DFT results

According to r2SCAN meta-GGA, monoclinic NiCoIr2Cr2 (Pm) (1 + 1 superlattice) has an average DOS within approximately ±0.4 eV of the Fermi level of 0.937 states/eV per atom. According to SOGGA, orthorhombic Ni4Si (Cmmm) has an average DOS within approximately ±0.4 eV of the Fermi level of 1.091 states/eV per atom. At the TM level, hexagonal VTi5 (P-62m) (remark: doubtful: it includes the strain energy of another functional's geometry) shows a formation energy per atom of 0.1 eV per atom. According to optB88-vdW, tetragonal WVLa2N4 (P4/mmm) (1 + 1 superlattice) (remark: doubtful: it includes the strain energy of another functional's geometry) has a formation energy per atom of -1.4 eV per atom.